Computed values

crystal	system	method	remark	core-level C 1s binding-energy shift (relative to C bonded to 3 H and C in gaseous iPrOH, a mean over 2 such atoms, after adding the adsorbate-free surface's work function) [eV]
clean Ta(110)	C atom (bonded to 3 H and C; one of 2 alike) of intact adsorbed iPrOH, surface concentration Γ = 0.81 nm⁻²	PBEsol ΔSCF on r2SCAN+rVV10 geometries	not checked against measurements; at best metastable, as a reacted form is lower	-0.47